First-principles data

Formula, Symmetry, Case, Functional, Result
orthorhombic Ge4Ir2ThU, Immm, -, DFT-PBE, heat of formation -0.61 eV atom⁻¹
ScNi2Al5, I4/mmm, -, DFT (r2SCAN), theoretical density 4.25 g/cm³; formation energy with respect to competing phases 33 meV atom⁻¹; E_coh 4.48 eV atom⁻¹; density of states at the Fermi level 0.37 per eV per atom
tetragonal Cr2O11Ru2Sr4, I4mm, -, DFT (r2SCAN), theoretical density 5.82 g/cm³; formation energy with respect to competing phases 85 meV atom⁻¹; E_coh 5.40 eV atom⁻¹
Sr3MoO6, P21/c, -, DFT (r2SCAN), theoretical density 5.14 g/cm³; formation energy with respect to competing phases 13 meV atom⁻¹; E_coh 5.67 eV atom⁻¹
monoclinic FePtSb4, P2/m, -, DFT (r2SCAN), theoretical density 9.14 g/cm³; formation energy with respect to competing phases 52 meV atom⁻¹; E_coh 3.64 eV atom⁻¹; density of states at the Fermi level 0.23 per eV per atom
Si6I7Br7, P1, anion: Br, r2SCAN+D4, ΔE_hydrolysis (to HBr) -1.25 eV per H₂O
tetragonal P2Pt2Th, P4/nmm, -, DFT (r2SCAN), theoretical density 12.70 g/cm³; formation energy with respect to competing phases 144 meV atom⁻¹; E_coh 5.86 eV atom⁻¹; density of states at the Fermi level 0.40 per eV per atom
tetragonal GdKO5RbTa, P4/nmm, -, DFT (r2SCAN), heat of formation -2.91 eV atom⁻¹
cubic Br6Cs2TlW, Fm-3m, -, r2SCAN+rVV10, largest site-resolved magnetic moment 1.93 Bohr magnetons; magnetisation μ0M 0.00 T; energy of the lowest non-ferromagnetic order relative to the ferromagnetic state -4.9 meV per magnetic atom
orthorhombic CsF5LuTl, C2221, -, DFT-PBE, theoretical density 6.10 g/cm³; formation energy with respect to competing phases 21 meV atom⁻¹; E_coh 4.73 eV atom⁻¹
monoclinic Ba2Cu2Se5Th, C2/m, -, DFT (r2SCAN), volume 26.9 Å^3/atom
M'-gadolinium tantalate, -, -, DFT (r2SCAN), calculated E_gap 4.51 eV